Computed values

1. GaP(110) surface without adsorbates, recoil ejection of P from the surface, kick along the outward normal to the P atom, which has 3 P-Ga bonds to the surface and lies 0.01 Å below the highest atom, 1.25 nm² cell at 0 K, one trajectory after a recoil of 8.15 eV: r²SCAN molecular dynamics peak pull-back force F_max(P) 4.07 eV/Å, displacement of P along the outward surface normal at the maximum restoring force 1.16 Å, θ_exit (from the surface normal, as the P comes clear) 38 °, tangential kinetic energy of the phosphorus atom as it breaks free of the surface 0.46 eV, kinetic energy E_k of the slab as the phosphorus atom comes free of the surface 0.40 eV, largest displacement of any substrate atom when the phosphorus atom breaks free of the surface 0.61 Å